DFT results

Q: What does r2SCAN give for TlMgPr [P$\bar{6}$2m, no. 189]?
A: The mean atomic volume is 27.6 Å³ per atom.

Task: estimate the r2SCAN+rVV10 result for Cd$_2$MgTe$_3$ [Cc, no. 9].
Answer: mean atomic volume 34.2 Å³ per atom